Calculated properties

[r²SCAN] orthorhombic scandium zirconium oxide Sc2ZrO4 (Cmcm, #63): shear elastic modulus = 91 GPa, modulus of elasticity = 238 GPa
[r²SCAN] trigonal magnesium zinc aluminum oxide MgZnAl2O5 (P3m1, #156): shear elastic modulus = 82 GPa, modulus of elasticity = 216 GPa